PBEsol predicts that MgZn3Si4N8 (R-3m) (remark: doubtful: it includes the strain energy of another functional's geometry) has an excess enthalpy over a mechanical mixture of R-3m ZnSiN2 and R-3m MgSiN2 of -7.495 meV per atom.